Computed values

MnRh2Al8 (Immm)
functional: DFT-r2SCAN
remark: With all its spins parallel, the crystal lies 19 meV per spin above this order in r2SCAN, which is far more than in the model. So its spins don't follow the model, and none of these values can be relied on
mean atomic spin moment of manganese including its induced spin density: 1.99 μB

BiFeO(AsO4) (P-1)
functional: r²SCAN+U
mean atomic spin moment of iron including its induced spin density: 4 μB

PbMnO(BO3) (Pnma)
functional: r²SCAN+U
mean atomic spin moment of manganese including its induced spin density: 4 μB

CoFeRhO4 (P4122)
functional: DFT-r2SCAN
mean atomic spin moment of cobalt including its induced spin density: 2.84 μB
mean atomic spin moment of iron including its induced spin density: 4.82 μB